Simulation summary

1. CeTi$_{7}$O$_{16}$ in Cm: DFT-r2SCAN static relative permittivity 35.1